Within ωB97M-V//ωB97X-D3(BJ), the gas-phase dissociation GeCl2(SMe2)⁻ (in loosely held pieces) → GeCl(SMe2)⁻ (as loosely held pieces) + Cl (remark: not checked against measurements) is found to have a dissociation energy at 0 K of 4.30 eV.